When the reaction H2O* + O* → 2 OH* on Si-terminated NbSi2(10-12) precovered with 13.7 O per nm² (lateral cell area: 1.53 nm²) is calculated with harmonic transition-state theory on r2SCAN+rVV10//rev-vdW-DF2 (remark: the same calculation in rev-vdW-DF2 missed its lab check on clean surfaces' barriers; the surface itself rearranges; the layer rearranges into a lower form than its reference; the layer rearranges into a higher form than its reference, and a lower one may exist; the layer has a lower arrangement that the search missed; may include a further rebuilding of the surface; the barrier may be too low, as DFT didn't follow the whole path), the log10 of the forward rate constant in s⁻¹ at 200 °C, per site at unit coverages is 13.0, the log10 of the forward rate constant in s⁻¹ at 300 °C, per site at unit coverages is 13.0 and the log10 of the forward rate constant in s⁻¹ at 400 °C, per site at unit coverages is 13.0.
We ran r2SCAN molecular dynamics on one impact of a neutral 25 eV Ar atom on monoclinic-phase HfO2(-111) without adsorbates (impact at θi = 55°, aimed 1.80 Å off Hf lying 1.2 Å below the top and 1.58 Å off O lying 0.4 Å below the top, slab held at 0 K, depths counted downward from the highest host atom, negative above it) (remark: one trajectory, not a mean) and found that its distance between the projectile and the closest atom at time 36.8 fs is 2.02 Å, its distance between the projectile and the closest atom at time 43.3 fs is 2.04 Å, its distance between the projectile and the closest atom at time 63.8 fs is 1.69 Å, its distance between the projectile and the closest atom at time 89.1 fs is 2.82 Å, its distance between the projectile and the closest atom at time 112.7 fs is 3.32 Å and its distance between the projectile and the closest atom at time 147 fs is 4.19 Å.
We ran r2SCAN ΔSCF on an O atom (bonded to 3 Mo at 2.07 to 2.18 Å; 3.3 Å from the defect's centre; 1.3 Å outside the electrode's outer plane) at Ti on Al's site (2.3 Å into the amorphous Al2O3 from the electrode's outer plane) in a stack of amorphous Al2O3 between Mo(110) electrodes with 6.2 more O per nm² (remark: atoms' shifts narrowly missed their lab check; one small model of the interface; the stack has a lower, rebuilt form; includes a wider rearrangement of the stack; atoms move off their sites; the shift's zero is unsure by a few tenths of an eV) and found that its O 1s BE shift (reference: mean peak position in defect-free amorphous Al2O3, 3–5.5 Å from the metal) is -1.57 eV.
When the (C_O + La_Al) complex in alpha-Al2O3 (charge -1, spin 1/2, about C1 symmetry, nucleus: La with 7 O at 2.15 to 3.03 Å and 1 C at 2.32 Å, part of the defect, 2.32 Å from the atom with the most spin) is calculated with HSE06 hybrid DFT (remark: the isotropic part lacks core polarization), the smallest-magnitude principal value of the ¹³⁹La hyperfine tensor is 490 MHz, the principal ¹³⁹La hyperfine coupling of second-largest magnitude is 494 MHz and the largest-magnitude principal value of the ¹³⁹La hyperfine tensor is 671 MHz.
We ran HSE06 on r2SCAN+rVV10 geometries on Hf0.25Zr0.75O2:Ti (Pca2₁, Ti on 6.25% of cation sites) (zero stress, single Zr23Hf7Ti2O64 SQS, homogeneous polarization switching via Pbcm, O ions crossing the cation planes) and found that its theoretical energy band gap (at the transition state) is 4.76 eV.
We ran HSE06 hybrid DFT on the (Ca_Ga + Fe_Ga) complex in beta-Ga2O3 (charge +1, spin 3/2, on the Ga site with 6 O at a mean 2.00 Å and the Ga site with 6 O at a mean 2.00 Å, about C1 symmetry, nucleus: Ga with 6 O at 1.91 to 2.11 Å, 3.06 Å from the atom with the most spin) (remark: the ground state is unsure; the isotropic part lacks core polarization) and found that its gallium-69 hyperfine parameter along the principal axis of weakest coupling is 5.37 MHz, its middle principal value of A(⁶⁹Ga) by magnitude is 5.82 MHz and its principal value of A(⁶⁹Ga) with the greatest magnitude is 8.34 MHz.
When substitutional Ru on the Al sublattice at the NiAl(110)/bcc Ta(110) coincidence interface (one solute atom per 0.70 nm², with Ta strained 0.1% and 0.1% to fit a 2:3 surface-cell match at 0° rotation) is calculated with r2SCAN meta-GGA (remark: not checked against measurements; an idealized interface, with no sites tried inside the Ta; the conductor would break within itself first), the E_seg,FS (substitutional site in bulk NiAl, solute on the NiAl fracture surface, negative if favourable) is -0.07 eV.
We ran DFT (PBEsol) on the Lomer edge dislocation in Al in Fm-3m (Burgers vector 1/2⟨110⟩, line along ⟨110⟩, glide plane (001), core structure: compact, dipole array with cores 42 Å apart) (remark: not checked against measurements; the shear moduli aren't converged) and found that its core energy for a core radius of one Burgers vector is 0.197 eV/Å.
When the gas-phase reaction Li(iPr-amd) + H2O → Li(OH) + HiPr-amd (iPr-amd: N,N'-diisopropylacetamidinato) is calculated with ωB97M-V//PBE0-D3(BJ) (remark: not checked against measurements; the saddle lies below the separated products; the reactants first form a complex; the barrier from the reactants' complex may be much higher), the Gibbs free energy of activation at 298 K and 1 bar (one step, relative to separated reactants) is -18 kJ/mol and the Gibbs free energy of activation at 500 K and 1 bar (one step, relative to separated reactants) is 13 kJ/mol.
We ran LAK ΔSCF on r2SCAN geometries on a Zn atom (with a share of the trapped electrons; neighbours O at 2.05, 2.11, 2.11 and 2.33 Å; nearest metal Ga at 2.41 Å; 5.27 Å from the defect) at interstitial H (charge -1; as a hydroxyl; nearest metals Ga at 2.3 Å, In at 2.6 Å, In at 2.8 Å, In at 2.8 Å and Ga at 3.0 Å) in a-InGaZnO (In:Ga:Zn = 3:1:2) (remark: not checked against measurements; a learned potential made the glass; it may ionize in a larger cell; metals trap two of the electrons, and in HSE06 such forms are almost never as stable as charge +1; without the cell's charged background, about 0.2 eV higher per unit of positive charge) and found that its EB(Zn 2p) − ⟨EB(Zn 2p, defect-free film)⟩ is -0.45 eV.
We ran r2SCAN meta-GGA on an In atom (bonded to 5 O; 3.70 Å from the defect) at an O vacancy (charge +2; the missing O was bonded to 4 In; nearest metals In at 2.1 Å, In at 2.2 Å, In at 2.5 Å, In at 2.6 Å and Zn at 3.4 Å) in a-InGaZnO (In:Ga:Zn = 10:1:1) (remark: such values missed their lab check, which had only other elements; a learned potential made the glass) and found that its ¹¹⁵In NMR quadrupolar coupling parameter C_Q is 322 MHz and its EFG asymmetry parameter η is 0.38.
We ran r2SCAN+rVV10 on Te_P in free-standing monolayer phosphorene (remark: depends on the cell's size; such values missed their lab check) and found that its (0/−1) CTL above the VBM is 1.15 eV, its (0/−1) CTL below the CBM is -0.12 eV and its ε(0/-1) vs. vacuum is -4.04 eV.
We ran transition-state theory with Eckart tunneling on ωB97M-V//ωB97X-D3(BJ) on the gas-phase reaction Si(CH3)4 + PH3 → CH3Si(CH3)2PH2 + CH4 (remark: this method missed its lab check on rates) and found that its log10 rate constant (cm3 molecule-1 s-1, 100 °C, high-P limit) is -53.6, its log10 rate constant (cm3 molecule-1 s-1, 200 °C, high-P limit) is -45.0, its log10 rate constant (cm3 molecule-1 s-1, 300 °C, high-P limit) is -39.4 and its log10 rate constant (cm3 molecule-1 s-1, 400 °C, high-P limit) is -35.4.
We ran HSE06 hybrid DFT on Br_i in BN in F-43m, no. 216 (at the global minimum of its migration energy profile) (remark: not checked against measurements) and found that its relaxation volume for q = +1, EF at the VBM is 23.1 Å3 and its trace of the relaxation volume tensor for q = +1, EF at the CBM is 23.6 Å3.
We ran PBE0-D3(BJ)/SMD//B3LYP-D4 on the aqueous cleavage of the Si-O bond of Si(OH)2-O in the ring Si(OH)2O(SiH2O)4 (a cluster model of SiO2) by H3PO4 (with 3 extra explicit water molecules and 1 M etchant, via an associative route) (remark: this method missed its lab check) and found that its G(first intermediate, adduct) − G(separated reactants) at 25 °C is 41.4 kJ/mol.
When Ta_Ti in rutile (TiO2) (charge 0, spin 1/2, about C2v symmetry, nucleus: Ti with 6 O at 2.00 to 2.03 Å, with the most spin) is calculated with PBEsol on HSE06 geometries (remark: not checked against measurements; the defect's images may have set the spin's place), the ⁴⁷Ti quadrupolar coupling constant is 10.2 MHz.
We ran LAK on r2SCAN geometries on a Zn atom (bonded to 4 O at 1.89 to 2.11 Å) (the 2nd highest in coupling of 3 such) in a-GaZnO (Ga:Zn = 1:5) (melt-quench model no. 3, without defects) (remark: such values missed their lab check; a learned potential made the glass) and found that its C_Q(⁶⁷Zn) is -21.3 MHz.
We ran r2SCAN with a full core hole on an O atom (of a hydroxyl; neighbours Zn at 1.99 Å (which has 4 O), Zn at 2.04 Å (4 O), Zn at 2.07 Å (5 O); H at 0.999 Å; 1.0 Å from the defect) at interstitial H (charge +1; as a hydroxyl; nearest metals Zn at 2.3 Å, Zn at 2.4 Å, Zn at 2.6 Å, Zn at 2.7 Å and Zn at 2.8 Å) in amorphous In-Zn oxide (In:Zn = 1:5) (1 eV broadening, energy scale calibrated to ZnO's measured peak) (remark: such values missed their lab check; a learned potential made the glass; includes a lasting rearrangement of the glass) and found that its O K-edge onset energy (σ = 0.25 Mb) is 533.67 eV, its O K-edge XAS centroid (528–548 eV) is 540.04 eV, its E_peak (O K-edge XAS, peak 1 of 4) is 535.9 eV, its O K-edge absorption peak energy (2nd of 4 peaks) is 539.9 eV, its energy of the 3rd of 4 peaks in the O K-edge XAS spectrum is 542.7 eV and its X-ray absorption peak energy Ep (O K edge, 4th of 4 peaks) is 546.9 eV.
We ran rev-vdW-DF2 on HCHO* on dmpd-precovered Ru(0001) (1.3 dmpd/nm²) (1.59 nm² cell, dmpd: 2,4-dimethylpentadienyl) (remark: this method missed its lab check on clean surfaces) and found that its adsorption energy E_ads (negative = bound) is -1.49 eV.
When the reaction GaMe3 → GaMe2* + Me* (dissociative adsorption) on clean monoclinic ZrO2 (-111) surface (lateral cell size 1.33 nm²) is calculated with r2SCAN+rVV10, the final length of the Ga-O bond formed in the reaction is 1.91 Å and the final length of the C-Zr bond formed in the reaction is 2.26 Å.
We ran HSE06-D3(BJ)//r2SCAN+rVV10 on the reaction O-Mn(C5H5)* + HCOOH → O-Mn(O2CH)* + CpH (co-reactant's ligand exchange; following O-H* + MnCp2 → O-Mn(C5H5)* + CpH; the grafted Mn is bonded to one O and one OH of the surface) on α-cristobalite SiO2(101) with 4.9 Q3 silanols (single Si-OH) per nm² (lateral cell area of 1.63 nm²) (remark: not checked against measurements; the reference surface isn't in its lowest form; the reference surface relaxed to a lower form; the surface rearranged as it relaxed) and found that its precursor-state adsorption energy before reaction (negative = bound) is -0.97 eV, its ΔE_rxn from the separated reactants to the separated products is -0.45 eV, its reaction energy from separated reactants to separated products, best site found is -0.57 eV, its ΔE_rxn from the separated reactants to the adsorbed products, prior to desorption is -1.10 eV and its energy needed to release the adsorbed product into the gas phase is 0.65 eV.
When the gas-phase reaction HfI4 + HBr → HfBrI3 + HI is calculated with PBE0-D3(BJ)//ωB97X-D3(BJ) (remark: the same calculation in ωB97M-V missed its lab check on transition metals' reaction enthalpies), the enthalpy of reaction at 298 K is -12.0 kJ/mol.
When Sn on Si's site next to interstitial C in diamond cubic Si in Fd-3m (net spin 0 μB at charge 0 and 1 μB at charge -1) is calculated with r2SCAN meta-GGA (remark: such values missed their lab check), the free-to-bound emission linewidth at 0 K (hole capture in charge state -1) is 0.11 eV.
When the reaction AlH2(hfac)* → AlH(hfac)* + H* on Cu(111) (hfac: hexafluoroacetylacetonate) is calculated with RPBE//rev-vdW-DF2 (remark: a bond is so stretched that an adsorbate may be little more than its pieces; the saddle is mainly another motion than the bond's breaking; the top lies below the separated reactants or products), the reaction barrier measured from the adsorbed reactant is -0.01 eV.